Simulation summary

r²SCAN run on 2H-WSe₂ [P6₃/mmc], P substituting for Se complexed with Nb substituting for W (P_Se–Nb_W), 2H polytype, at the measured lattice, charge 0, atom: Nb with 1 P at 2.43 Å and 5 Se at 2.56 to 2.59 Å, part of the defect finished: Bader charge of Nb (ground state) = 1.43 e
r²SCAN run on monoclinic HfO₂ [P2₁/c], Hf vacancy complexed with Nb substituting for Hf (V_Hf–Nb_Hf), charge -3, atom: Nb with 7 O at 1.81 to 2.40 Å, part of the defect finished: Bader charge of Nb (ground state) = 2.78 e
r²SCAN run on Mo₂C [Pbcn], Nbᵢ migration, lattice constants a < c < b finished: Bader charge of Nb (at the transition state) = 0.85 e, magnetic moment of Nb (at the transition state) = 0 μB, relaxation volume (at the transition state) = 18.3 Å³, shortest Nb-Mo distance (at the transition state) = 2.33 Å, shortest Nb-C distance (at the transition state) = 2.65 Å
r²SCAN run on Ta₄N₅ [I4/m], Nbᵢ migration finished: Bader charge of Nb (at the transition state) = 1.65 e, magnetic moment of Nb (at the transition state) = 0 μB, relaxation volume (at the transition state) = 17.1 Å³, shortest Nb-N distance (at the transition state) = 2.02 Å, shortest Nb-Ta distance (at the transition state) = 2.62 Å
r²SCAN run on TiB₂ [P6/mmm], Nb diffusion by exchange with a vacancy, substituting for Ti, as a complex with a vacant Ti site finished: Bader charge of Nb (in the lowest state) = 1.47 e, magnetic moment of Nb (in the lowest state) = 0 μB, relaxation volume (in the lowest state) = 0.2 Å³, shortest Nb-B distance (in the lowest state) = 2.38 Å, shortest Nb-Ti distance (in the lowest state) = 3.01 Å